| formula | space group | system | functional | remark | result | observed |
|---|---|---|---|---|---|---|
| RuFe2Pd | P4/mmm | -1.5% biaxial strain parallel to (100) | PBEsol | not the ground state | V/N 13 Å^3/atom | - |
| InGaS2 | - | freestanding sheet | PBE0@PBE | - | calculated lowest direct bandgap 3.789 eV | - |
| Tl2Ga2SbBi3 | Pm | -2.4% biaxial strain parallel to (001) | PET-OMat-S (machine-learned potential) | doubtful: it relaxed to a cell whose proportions differ from the given one's by over 8% | V/N 30 Å^3/atom | - |
| Ti2SnSiO8 | Pmmm | external pressure of 4 GPa | PBEsol | - | calculated bandgap 1.3 eV | - |
| LiIr | P-6m2 | - | PBEsol | doubtful | electronic density of states near the Fermi level (within about 0.2 eV) 0.571 states/eV per atom | - |
| ScAl4BN6 | P3m1 | - | PBEsol | - | calculated lowest direct bandgap 2.377 eV | - |
| lithium formate monohydrate (LiCH3O3) | - | - | PBE+D3 | - | calculated lowest direct bandgap 5.316 eV | - |
| MnTe | P63/mmc | at 4 GPa | LDA | - | mean Fermi velocity ⟨v_F⟩ 3.253 10⁵ m/s; maximum site-projected spin moment 3.928 μ_B | MnTe (NiAs type, P63/mmc) at ambient pressure: ordered moment = 5 μB (for Mn) |